Calculated properties

At the LAK level, LiTaNi2Sb2 (space group I-42d, tetragonal) shows a calculated LAK direct–fundamental gap difference of 0.14 eV.